Computed values

Si(001)–HfSiO4 interface, O atom (bonded to 1 Si at 1.64 Å and 2 Hf at 2.09 to 2.31 Å; 1.0 Å into the amorphous HfSiO4 from the interface) in a stack by DFT-HSE06 (remark: one small model of the interface) → IAO atomic charge of oxygen in the electronic ground state -0.84 e
SiO2 on Si0.75Ge0.25(001) strained to Si, O atom (bonded to 2 Si at 1.57 to 1.74 Å with an angle of 152°; 3.2 Å from the defect's centre; 2.2 Å into the amorphous SiO2 from the interface) at interstitial H (charge -1; 4.3 Å into the amorphous SiO2 from the interface) in a stack by DFT-HSE06 (remark: one small model of the interface; the alloy is an ordered stand-in) → IAO atomic charge of oxygen in the electronic ground state -0.92 e
non-crystalline Al2O3 layer over a non-crystalline Si3N4 underlayer, O atom (bonded to 3 Al at 1.80 to 1.87 Å; 4.6 Å into the amorphous Al2O3 from the interface) in a stack by DFT-HSE06 (remark: one small model of the interface) → IAO atomic charge of oxygen in the electronic ground state -0.88 e
non-crystalline ZrO2 layer over a non-crystalline Al2O3 underlayer, O atom (bonded to 2 Al at 1.75 to 2.05 Å and 1 Zr at 2.00 Å; 2.5 Å from the defect's centre; 0.5 Å into the amorphous Al2O3 from the interface) at an O vacancy (charge 0; 0.6 Å into the amorphous ZrO2 from the interface) in a stack by DFT-HSE06 (remark: one small model of the interface) → IAO atomic charge of oxygen in the electronic ground state -0.80 e
non-crystalline Al2O3 layer over a non-crystalline InGaZnO4 underlayer, O atom (bonded to 1 Ga at 1.82 Å, 1 Al at 1.82 Å and 1 In at 2.15 Å; 2.6 Å from the defect's centre; 0.2 Å into the amorphous Al2O3 from the interface) at an O vacancy with added N (charge -1; 2.6 Å into the amorphous Al2O3 from the interface) in a stack by DFT-HSE06 (remark: one small model of the interface; includes a wider rearrangement of the stack) → IAO atomic charge of oxygen in the electronic ground state -0.84 e
Si(001)–SiO2 interface model 3, O atom (bonded to 2 Si at 1.62 to 1.65 Å with an angle of 132°; 3.1 Å from the defect's centre; 1.5 Å into the amorphous SiO2 from the interface) at a Si dangling bond (backed by three Si, a centre of the Pb family) (charge 0; spin moment 1 μB; 0.9 Å into the Si from the interface) in a stack by DFT-HSE06 (remark: one small model of the interface) → IAO atomic charge of oxygen in the electronic ground state -0.91 e
non-crystalline HfO2 layer over a non-crystalline InGaZnO4 underlayer, O atom (bonded to 1 Ga at 1.86 Å and 2 Zn at 1.87 to 1.90 Å; 1.2 Å into the amorphous InGaZnO4 from the interface) in a stack by DFT-HSE06 (remark: one small model of the interface) → IAO atomic charge of oxygen in the electronic ground state -1.13 e
SiO2 on the (0001) and (000-1) surfaces of 4H-SiC, O atom (bonded to 2 Si at 1.62 to 1.63 Å with an angle of 145°; 3.5 Å from the defect's centre; 3.8 Å into the amorphous SiO2 from the interface at the Si face (0001) of 4H-SiC) at a Si dangling bond (backed by three O) (charge -1; 4.7 Å into the amorphous SiO2 from the interface at the Si face (0001) of 4H-SiC) in a stack by DFT-HSE06 (remark: one small model of the interface) → IAO atomic charge of oxygen in the electronic ground state -0.92 e
amorphous HfO2 on amorphous In3GaZn2O8, O atom (bonded to 1 Ga at 1.84 Å and 2 In at 2.12 to 2.21 Å; 5.7 Å into the amorphous In3GaZn2O8 from the interface) in a stack by DFT-HSE06 (remark: one small model of the interface) → IAO atomic charge of oxygen in the electronic ground state -0.81 e
Al2O3-covered, cation-terminated In0.5Ga0.5As(001), O atom (bonded to 2 Al at 1.75 to 1.91 Å and 1 Ga at 2.00 Å; 4.4 Å from the defect's centre; 2.5 Å into the amorphous Al2O3 from the interface) at an As vacancy (charge +1; 1.9 Å into the In0.5Ga0.5As from the interface) in a stack by DFT-HSE06 (remark: one small model of the interface; the alloy is an ordered stand-in) → IAO atomic charge of oxygen in the electronic ground state -0.86 e
atomistic model 2 of the all-amorphous HfO2-on-SiO2 stack, O atom (bonded to 2 Si at 1.58 to 1.60 Å with an angle of 164°; 5.9 Å into the amorphous SiO2 from the interface) in a stack by DFT-HSE06 (remark: one small model of the interface) → IAO atomic charge of oxygen in the electronic ground state -0.92 e
ZrO2/SiO2 gate stack on Si(001), O atom (bonded to 2 Si at 1.61 to 1.64 Å with an angle of 125°; 2.3 Å into the amorphous SiO2 from the SiO2/ZrO2 interface nearest the channel's lower face) in a stack by DFT-HSE06 (remark: one small model of the interface) → IAO atomic charge of oxygen in the electronic ground state -0.92 e
non-crystalline Al2O3 layer over a non-crystalline InGa3Zn2O8 underlayer, O atom (bonded to 3 Ga at 1.83 to 1.93 Å; 6.1 Å into the amorphous InGa3Zn2O8 from the interface) in a stack by DFT-HSE06 (remark: one small model of the interface) → IAO atomic charge of oxygen in the electronic ground state -0.76 e
non-crystalline HfO2 layer over a non-crystalline Al2O3 underlayer, O atom (bonded to 2 Al at 1.75 to 1.77 Å with an angle of 110°; 4.8 Å into the amorphous Al2O3 from the interface) in a stack by DFT-HSE06 (remark: one small model of the interface) → IAO atomic charge of oxygen in the electronic ground state -0.90 e
non-crystalline HfO2 layer over a non-crystalline InGaZn4O7 underlayer, O atom (bonded to 1 Ga at 1.85 Å, 1 Zn at 1.96 Å and 1 In at 2.17 Å; 2.3 Å into the amorphous InGaZn4O7 from the interface) in a stack by DFT-HSE06 (remark: one small model of the interface) → IAO atomic charge of oxygen in the electronic ground state -1.01 e
non-crystalline Hf0.5Zr0.5O2 layer over a non-crystalline SiO2 underlayer, O atom (bonded to 3 Zr at 2.04 to 2.12 Å; 1.6 Å into the amorphous Hf0.5Zr0.5O2 from the interface) in a stack by DFT-HSE06 (remark: one small model of the interface) → IAO atomic charge of oxygen in the electronic ground state -0.78 e
non-crystalline Al2O3 layer over a non-crystalline In3GaZn2O8 underlayer, O atom (bonded to 2 Al at 1.72 to 1.93 Å and 1 In at 2.11 Å; 2.4 Å from the defect's centre; 0.9 Å into the amorphous Al2O3 from the interface) at an O vacancy (charge +2; 0.1 Å into the amorphous In3GaZn2O8 from the interface) in a stack by DFT-HSE06 (remark: one small model of the interface; includes a wider rearrangement of the stack; atoms move off their sites) → IAO atomic charge of oxygen in the electronic ground state -0.88 e
Al2O3/SiO2 gate stack on Si(001), O atom (bonded to 2 Si at 1.62 to 1.63 Å with an angle of 124°; 1.7 Å into the amorphous SiO2 from the SiO2/Al2O3 interface nearest the channel's upper face) in a stack by DFT-HSE06 (remark: one small model of the interface) → IAO atomic charge of oxygen in the electronic ground state -0.91 e
Al2O3/Al0.25Ga0.75N(0001), O atom (bonded to 3 Al at 1.75 to 1.89 Å; 5.3 Å from the defect's centre; 3.4 Å into the amorphous Al2O3 from the interface at the Ga face (0001) of Al0.25Ga0.75N) at an O vacancy (charge +1; spin moment 1 μB; 4.8 Å into the amorphous Al2O3 from the interface at the Ga face (0001) of Al0.25Ga0.75N) in a stack by DFT-HSE06 (remark: one small model of the interface; the glass has partly ordered; atoms move off their sites) → IAO atomic charge of oxygen in the electronic ground state -0.89 e
amorphous SiO2 on amorphous InGaZnO4 (model 2), O atom (bonded to 2 Si at 1.54 to 1.66 Å with an angle of 160°; 2.4 Å from the defect's centre; 2.8 Å into the amorphous SiO2 from the interface) at an O vacancy (charge +2; 0.4 Å into the amorphous SiO2 from the interface) in a stack by DFT-HSE06 (remark: one small model of the interface; includes a wider rearrangement of the stack) → IAO atomic charge of oxygen in the electronic ground state -0.88 e
non-crystalline Y2O3 layer over a non-crystalline SiO2 underlayer, O atom (bonded to 4 Y at 2.26 to 2.38 Å; 5.4 Å into the amorphous Y2O3 from the interface) in a stack by DFT-HSE06 (remark: one small model of the interface) → IAO atomic charge of oxygen in the electronic ground state -0.84 e
non-crystalline HfO2 layer over a non-crystalline InGa3Zn2O8 underlayer, O atom (bonded to 2 Ga at 1.87 to 1.96 Å and 1 In at 2.24 Å; 2.7 Å from the defect's centre; 2.5 Å into the amorphous InGa3Zn2O8 from the interface) at an O vacancy (charge 0; 2.5 Å into the amorphous InGa3Zn2O8 from the interface) in a stack by DFT-HSE06 (remark: one small model of the interface) → IAO atomic charge of oxygen in the electronic ground state -0.86 e
non-crystalline ZrO2 layer over a non-crystalline SiO2 underlayer, O atom (bonded to 3 Zr at 2.08 to 2.11 Å; 4.3 Å into the amorphous ZrO2 from the interface) in a stack by DFT-HSE06 (remark: one small model of the interface) → IAO atomic charge of oxygen in the electronic ground state -0.79 e
GeO2 on Ge(001), O atom (bonded to 2 Ge at 1.79 to 1.80 Å with an angle of 135°; 0.8 Å into the Ge from the interface) in a stack by DFT-HSE06 (remark: one small model of the interface) → IAO atomic charge of oxygen in the electronic ground state -0.80 e
non-crystalline Al2O3 layer over a non-crystalline InGaZn4O7 underlayer, O atom (bonded to 1 H at 0.96 Å, 2 Zn at 1.96 to 2.09 Å and 1 In at 2.22 Å; bonded to the added H; 2.9 Å into the amorphous InGaZn4O7 from the interface) at Si on Zn's site with added H (charge +3; 2.3 Å into the amorphous InGaZn4O7 from the interface) in a stack by DFT-HSE06 (remark: one small model of the interface; includes a wider rearrangement of the stack) → IAO atomic charge of oxygen in the electronic ground state -0.97 e
a-HfO2 on monolayer MoS2, O atom (bonded to 1 H at 0.97 Å and 1 Hf at 1.93 Å with an angle of 124°; 1.4 Å into the amorphous HfO2 from the interface) in a stack by HSE06 on HSE06+D3(BJ) geometries (remark: one small model of the interface) → IAO atomic charge of oxygen in the electronic ground state -0.77 e
Al2O3 on InAs(001) (In-term.), O atom (bonded to 3 Al at 1.74 to 1.77 Å; 5.3 Å into the amorphous Al2O3 from the interface) in a stack by DFT-HSE06 (remark: one small model of the interface) → IAO atomic charge of oxygen in the electronic ground state -0.91 e
non-crystalline Al2O3 layer over a non-crystalline SiO2 underlayer, O atom (bonded to 3 Al at 1.80 to 1.87 Å; 2.7 Å from the defect's centre; 4.6 Å into the amorphous Al2O3 from the interface) at an O vacancy (charge +2; 4.4 Å into the amorphous Al2O3 from the interface) in a stack by DFT-HSE06 (remark: one small model of the interface; includes a wider rearrangement of the stack) → IAO atomic charge of oxygen in the electronic ground state -0.88 e
Al2O3 on Ge(001), O atom (bonded to 3 Al at 1.76 to 2.04 Å; 1.5 Å into the amorphous Al2O3 from the interface) in a stack by DFT-HSE06 (remark: one small model of the interface) → IAO atomic charge of oxygen in the electronic ground state -0.94 e
Al2O3 on a 4H-SiC(0001) substrate, O atom (bonded to 1 Si at 1.65 Å and 1 Al at 1.93 Å with an angle of 124°; 0.9 Å into the amorphous Al2O3 from the interface at the Si face (0001) of 4H-SiC) in a stack by DFT-HSE06 (remark: one small model of the interface) → IAO atomic charge of oxygen in the electronic ground state -0.87 e
non-crystalline HfO2 layer over a non-crystalline In2O3 underlayer, O atom (bonded to 3 Hf at 1.95 to 2.63 Å; 1.7 Å into the amorphous HfO2 from the interface) in a stack by DFT-HSE06 (remark: one small model of the interface) → IAO atomic charge of oxygen in the electronic ground state -0.74 e